When an O atom (bonded to 1 In, 2 Ga and 1 Zn; 3.49 Å from the defect) at interstitial H (charge -1; as a hydroxyl; nearest metals Zn at 2.2 Å, In at 2.6 Å, Ga at 2.6 Å, In at 2.7 Å and In at 2.8 Å) in amorphous InGaZnO4 (cooled at 3 K/ps) is calculated with LAK on r²SCAN geometries (remark: such values missed their lab check; a learned potential made the glass; metals trap two of the electrons, and in HSE06 such forms are almost never as stable as charge +1; includes a lasting rearrangement of the glass; the sign means little, as η is near 1), the nuclear quadrupole coupling constant C_Q of ¹⁷O is 3.05 MHz.

When an O atom (bonded to 4 In at 2.07 to 2.34 Å) in amorphous In-Ga oxide (In:Ga = 2:1) (defect-free, quenched sample 2) is calculated with r²SCAN with semicore states (remark: such values missed their lab check; a learned potential made the glass), the nuclear quadrupole coupling constant C_Q of ¹⁷O is 2.48 MHz.

We ran HSE06 on r²SCAN geometries on an O atom (bonded to 2 In and 2 Zn; to 2 In and 1 Zn without the defect; 2.66 Å from the defect) at an O vacancy holding one H (charge -1; as H on metal; the missing O was bonded to 3 In and 1 Zn; nearest metals Ga at 1.6 Å, In at 1.7 Å, In at 2.4 Å, Zn at 3.0 Å and In at 3.6 Å) in a-In–Ga–Zn–O with cation ratio In:Ga:Zn = 2:1:1 (remark: such values missed their lab check; a learned potential made the glass; metals trap two of the electrons, and in HSE06 such forms are almost never as stable as charge +1) and found that its nuclear quadrupole coupling constant C_Q of ¹⁷O is -3.05 MHz.

We ran LAK on r²SCAN geometries on an O atom (of a hydroxyl; neighbours In at 2.21 Å (which has 6 O), In at 2.33 Å (6 O), In at 2.44 Å (5 O); H at 1.005 Å; 1.01 Å from the defect) at interstitial H (charge +1; as a hydroxyl; nearest metals In at 2.5 Å, In at 2.6 Å, In at 2.7 Å, In at 2.7 Å and In at 3.0 Å) in amorphous In-Ga-Zn oxide (In:Ga:Zn = 5:1:3) (remark: such values missed their lab check; a learned potential made the glass) and found that its nuclear quadrupole coupling constant C_Q of ¹⁷O is -4.11 MHz and its η (EFG) is 0.44.

When an O atom (bonded to 2 In, 1 Ga and 1 Zn at 2.06 to 2.18 Å) in a-In–Ga–Zn–O with cation ratio In:Ga:Zn = 4:1:1 (pristine, quenched model 4) is calculated with DFT (r2SCAN) (remark: such values missed their lab check; a learned potential made the glass), the nuclear quadrupole coupling constant C_Q of ¹⁷O is -1.11 MHz and the η (EFG) is 0.86.

We ran HSE06 on r²SCAN geometries on an O atom (bonded to 2 In and 1 Zn; to 3 In and 1 Zn without the defect; 3.02 Å from the defect) at an O vacancy holding one H (charge -1; as H on metal; the missing O was bonded to 3 In and 1 Ga; nearest metals Ga at 1.7 Å, In at 2.4 Å, In at 2.6 Å, In at 2.9 Å and In at 3.4 Å) in a-In–Ga–Zn–O with cation ratio In:Ga:Zn = 3:1:1 (remark: such values missed their lab check; a learned potential made the glass; it may ionize in a larger cell; metals trap two of the electrons, and in HSE06 such forms are almost never as stable as charge +1; includes a lasting rearrangement of the glass) and found that its nuclear quadrupole coupling constant C_Q of ¹⁷O is 6.06 MHz.

When an O atom (bonded to 2 In and 1 Ga; to 3 In and 1 Ga without the defect; 1.73 Å from the defect) at interstitial H (charge +1; as a hydroxyl; nearest metals Zn at 2.5 Å, In at 2.6 Å, In at 2.7 Å, In at 3.1 Å and Ga at 3.2 Å) in a-In–Ga–Zn–O with cation ratio In:Ga:Zn = 5:1:6 is calculated with HSE06 on r²SCAN geometries (remark: such values missed their lab check; a learned potential made the glass), the nuclear quadrupole coupling constant C_Q of ¹⁷O is 2.12 MHz.

When an O atom (bonded to 2 Ga and 1 Zn; to 2 Ga and 2 Zn without the defect; 3.83 Å from the defect) at interstitial H (charge +1; as a hydroxyl; nearest metals Ga at 2.4 Å, Ga at 2.4 Å, Ga at 2.9 Å, Ga at 3.1 Å and Ga at 3.7 Å) in amorphous ternary oxide containing gallium and zinc in a mole ratio of 1 to 1 is calculated with LAK on r²SCAN geometries (remark: such values missed their lab check; a learned potential made the glass), the nuclear quadrupole coupling constant C_Q of ¹⁷O is 3.50 MHz.

When an O atom (bonded to 1 In and 3 Zn; 2.73 Å from the defect) at interstitial H (charge -1; as H on metal; nearest metals Zn at 1.7 Å, Zn at 1.7 Å, Zn at 2.9 Å, In at 2.9 Å and Zn at 3.1 Å) in amorphous ternary oxide containing indium and zinc in a mole ratio of 1 to 3 is calculated with DFT (r2SCAN) (remark: such values missed their lab check; a learned potential made the glass; usually not the lowest form at this charge; the sign means little, as η is near 1), the nuclear quadrupole coupling constant C_Q of ¹⁷O is -2.40 MHz and the η (EFG) is 0.93.

When an O atom (of a hydroxyl; neighbours Ga at 1.91 Å (which has 4 O), Zn at 2.02 Å (4 O), Zn at 2.21 Å (4 O); H at 1.015 Å; 1.01 Å from the defect) at interstitial H (charge -1; as a hydroxyl; nearest metals Zn at 2.2 Å, Ga at 2.3 Å, Zn at 2.5 Å, Zn at 2.6 Å and Zn at 2.7 Å) in amorphous ternary oxide containing gallium and zinc in a mole ratio of 1 to 5 is calculated with LAK on r²SCAN geometries (remark: such values missed their lab check; a learned potential made the glass; metals trap two of the electrons, and in HSE06 such forms are almost never as stable as charge +1; includes a lasting rearrangement of the glass; the sign means little, as η is near 1), the nuclear quadrupole coupling constant C_Q of ¹⁷O is -4.63 MHz and the η (EFG) is 1.

When an O atom (neighbours Zn at 1.87 Å (which has 3 O), Ga at 1.87 Å (5 O), In at 2.08 Å (5 O); 2.66 Å from the defect) at an O vacancy holding one H (charge +1; as H on metal; the missing O was bonded to 3 In and 1 Zn; nearest metals Zn at 2.0 Å, In at 2.2 Å, In at 2.5 Å, In at 2.5 Å and In at 3.6 Å) in a-In–Ga–Zn–O with cation ratio In:Ga:Zn = 3:1:2 is calculated with HSE06 on r²SCAN geometries (remark: such values missed their lab check; a learned potential made the glass), the nuclear quadrupole coupling constant C_Q of ¹⁷O is 5.86 MHz and the η (EFG) is 0.61.